compound; symmetry; theory; result
Ge3Te2Se; P-3m1, trigonal; r²SCAN+rVV10; "occupation n_4s per Ge atom 1.9; centroid of the occupied Ge 4s PDOS (E_VBM = 0) -7.74 eV; occupation n_4p per Ge atom 2.1; occupation n_5s per Te atom 1.7; centroid of the occupied Te 5s PDOS (E_VBM = 0) -11.79 eV; occupation n_5p per Te atom 4.1"
InTiSe2; R-3m; r²SCAN; "occupation n_5s per In atom 1.5; mean energy of the filled indium 5s states measured from the Fermi level -4.42 eV; occupation n_5p per In atom 1.5; occupation n_3d per Ti atom 2.8; mean energy of the filled titanium 3d states measured from the Fermi level -3.03 eV; occupation n_4p per Se atom 4.5"
cesium potassium platinum oxide (CsK2PtO2); Pnnm, orthorhombic; r²SCAN+rVV10; "occupation n_5p per Cs atom 5.9; centroid of the occupied Cs 5p PDOS (E_VBM = 0) -9.79 eV; occupation n_3p per K atom 5.9; centroid of the occupied K 3p PDOS (E_VBM = 0) -14.39 eV; occupation n_5d per Pt atom 8.6; centroid of the occupied Pt 5d PDOS (E_VBM = 0) -2.70 eV"
Y-Mg-Ni compound Y3MgNi8; R3m, rhombohedral; r²SCAN; "occupation n_4d per Y atom 2.5; mean energy of the filled yttrium 4d states measured from the Fermi level -2.55 eV; occupation n_3d per Ni atom 8.9; mean energy of the filled nickel 3d states measured from the Fermi level -1.83 eV"
La-Cu-Ga compound La2Cu3Ga; Pmm2, orthorhombic; r²SCAN; "occupation n_5d per La atom 2.3; mean energy of the filled lanthanum 5d states measured from the Fermi level -2.22 eV; occupation n_4f per La atom 0.2; mean energy of the filled lanthanum 4f states measured from the Fermi level -1.62 eV; occupation n_3d per Cu atom 9.7; mean energy of the filled copper 3d states measured from the Fermi level -3.18 eV"
Er2Te5O13; P-1, triclinic; r²SCAN+rVV10; "occupation n_5d per Er atom 1.2; centroid of the occupied Er 5d PDOS (E_VBM = 0) -3.40 eV; occupation n_5s per Te atom 1.4; centroid of the occupied Te 5s PDOS (E_VBM = 0) -8.06 eV; occupation n_5p per Te atom 1.9; centroid of the occupied Te 5p PDOS (E_VBM = 0) -4.29 eV"
AgCrZrS4; P2/m; r²SCAN; "occupation n_4d per Ag atom 9.8; centroid of the occupied Ag 4d PDOS (E_VBM = 0) -3.41 eV; occupation n_3d per Cr atom 4.7; centroid of the occupied Cr 3d PDOS (E_VBM = 0) -2.35 eV; occupation n_4d per Zr atom 2.6; occupation n_3p per S atom 4.7"
Ba-Sr-Mg compound Ba5Sr2Mg; Pmc2_1, orthorhombic; r²SCAN; "occupation n_5p per Ba atom 6.0; mean energy of the filled barium 5p states measured from the Fermi level -14.65 eV"